{"compound": "hexagonal La(0001)/BaF2(111)", "method": "r2SCAN+rVV10", "remark": "this method failed a lab check: work of separation", "work of separation [J/m²]": 0.524}